Simulation summary

Crystal & Symmetry & System & Functional & Remark & Result \\
\hline
monoclinic Sn$_2$HfS$_4$Se$_2$ & Cm & +2.4% biaxial strain parallel to (001) & r2SCAN+D3(BJ) & - & volume 24.8 Å³/atom \\
monoclinic Cd$_3$BeSeTe$_3$ & Cm & - & r2SCAN & - & hole mass (harmonic mean over directions) 0.312 m_e \\
LiLaS2 & R3m & - & vdW-DF-C09 & - & volume 24.0 Å³/atom \\
tetragonal SnBe$_2$SiAs$_4$ & I$\bar{4}$ & - & r2SCAN & - & energy of formation -0.27 eV/atom \\
tetragonal Al$_5$Ru$_3$ & P4mm & - & r2SCAN & - & phonon-limited resistivity at 300 K 39.2 μΩ cm \\
cubic SnInP & F$\bar{4}$3m & - & PBEsol+D3(BJ) & doubtful & lowest optical phonon at the zone centre (negative if imaginary) 25.47 cm⁻¹ \\
orthorhombic Sn$_2$CoY & Cmcm & - & HSE06 & - & volume 20.2 Å³/atom \\
orthorhombic HfSrO$_3$ & Cmcm & -1.5% biaxial strain parallel to (001) & HSE06+BSE & - & binding energy of the lowest direct exciton 0.442 eV; refractive index at 589 nm with excitons 2.105 \\
rhombohedral As$_2$SSe$_2$ & R$\bar{3}$m & +3% biaxial strain parallel to (0001) & rVV10 & - & energy relative to the unstrained cell 13.76 meV/atom; mean in-plane stress, positive in tension 3.040 GPa \\
LaFeIrSi2 & I-4m2 & - & SCAN & - & density of states within about 0.2 eV of the Fermi level 0.480 states/eV per atom \\
cubic CuRuZrSc & F$\bar{4}$3m & - & MACE-MPA-0 (machine-learned potential) & without LO-TO splitting & top optical phonon 216 cm-1 \\
trigonal TiNb$_3$Ta$_2$C$_6$ & P3m1 & - & SCAN & doubtful: it includes the strain energy of another functional's geometry & energy of formation -0.72 eV/atom \\
trigonal W$_5$Ta$_4$ & P$\bar{3}$m1 & - & LDA & - & volume 16.0 Å³/atom \\
MnPt5 & Cmmm & -1% biaxial strain in the (010) plane & r2SCAN & - & lattice constant a 3.864 Å; lattice constant b 11.99 Å; lattice constant c 3.878 Å; density 19.04 g/cm³; mean distance to the nearest neighbour 2.732 Å; shortest distance from Mn to its first shell of neighbours 2.728 Å \\
tetragonal Sc$_2$Sr$_3$O$_7$ & I4/mmm & - & r2SCAN & - & energy of formation -3.00 eV/atom \\
rhombohedral PdBaH$_2$ & R$\bar{3}$m & - & rSCAN & - & hole mass (harmonic mean over directions) 0.454 m_e \\
orthorhombic Pd$_4$La$_2$Mg$_3$Li & C222 & - & r2SCAN & - & energy of formation -0.64 eV/atom \\
hexagonal Ca$_3$SeC$_3$ & P$\bar{6}$m2 & - & rev-vdW-DF2 & doubtful & mean electron mass 1.28 m_e \\
Na2Be2SbAs & P-6m2 & 1 + 1 superlattice & r2SCAN & - & hole mass (harmonic mean over directions) 0.305 m_e; highest zone-centre vibration of the computed cell 617.7 cm⁻¹ \\
monoclinic AsSI & P2$_1$/m & - & r2SCAN+D4 & - & energy of formation -0.31 eV/atom \\
tetragonal Pd$_2$B & I4/mcm & - & PBEsol & - & energy of formation -0.15 eV/atom \\
w-BN & - & uniaxially strained by +1.2% along [11$\bar{2}$0] & GFN1-xTB (tight binding) & - & energy relative to the unstrained cell 2.253 meV/atom; uniaxial stress, positive in tension 10.09 GPa \\
tetragonal Al$_2$BeTe$_4$ & I$\bar{4}$ & - & r2SCAN & without LO-TO splitting & top optical phonon 445 cm-1 \\
trigonal Mg$_4$Hg$_2$SeTe$_5$ & P3m1 & - & PBEsol & without LO-TO splitting & top optical phonon 293 cm-1 \\
trigonal MnTe$_2$ & P$\bar{3}$m1 & - & r2SCAN+rVV10 & - & density of states within about 0.2 eV of the Fermi level 0.398 states/eV per atom; mean Fermi velocity 6.281 10⁵ m/s; spin polarisation near the Fermi level 65.67 %; shear modulus (Hill average) 14.71 GPa; Young's modulus (Hill average) 38.91 GPa; elastic constant C11 75.13 GPa \\
monoclinic Pb$_5$S$_2$Te$_3$ & C2/m & - & r2SCAN & - & volume 31.3 Å³/atom \\
orthorhombic Cu$_3$Mo & Pmmm & - & HSE06 & - & energy of formation 0.33 eV/atom \\
MgCd2ZnTe4 & Pmm2 & - & B1WC & doubtful: it includes the strain energy of another functional's geometry & energy of mixing from Cd3ZnTe4 and Mg3ZnTe4 in the Pmm2 structure -0.869 meV/atom \\
hexagonal In$_3$PdIr$_2$Mg$_3$ & P$\bar{6}$2m & - & WC & - & theoretical band gap 0.00 eV \\
Mg2SeTe & P3m1 & at 3 GPa & r2SCAN & - & theoretical band gap 2.56 eV \\
triclinic Cu$_2$TlCsBr$_3$Cl & P1 & -2.4% biaxial strain parallel to (001) & LDA & - & theoretical band gap 2.48 eV \\
rhombohedral NiZnLa$_2$O$_6$ & R$\bar{3}$ & - & r2SCAN & - & volume 11.5 Å³/atom \\